We ran DFT (r2SCAN) on a (001)-oriented K4ZnW3O12 surface (space group P212121) and found that its E_vac − E_VBM is 5.94 eV.
We ran r2SCAN+U on the (0001) surface of NiAsO3 (space group P-31m) and found that its E_vac − E_VBM is 5.86 eV.
When a (001)-oriented Tl4As2O7 surface (space group C2/c) is calculated with r2SCAN+rVV10, the E_vac − E_VBM is 5.37 eV.
We ran DFT (r2SCAN) on a (010)-oriented Li4Ca3Ge2N6 surface (space group C2/m) and found that its E_vac − E_VBM is 3.28 eV.